La2H2Se (space group P-3m1) was studied in DFT-r2SCAN, where its shear modulus μ equals 36 GPa and its elastic modulus equals 92 GPa. Within DFT-r2SCAN, Li4Sc2MgB2 (space group P-6m2) is found to have a shear modulus μ of 21 GPa and an elastic modulus of 52 GPa. In experiments on Bi2O3 (β (tetragonal)), the Young's modulus is 90 GPa (490 nm film on fused quartz, (021) oriented, nanoindentation). Bi₂O₃ (space group P-3m1) was studied in r2SCAN+rVV10, where its shear modulus μ equals 34 GPa and its elastic modulus equals 94 GPa. Within DFT-r2SCAN, RePSe (space group P21/c) is found to have a shear modulus μ of 130 GPa and an elastic modulus of 308 GPa.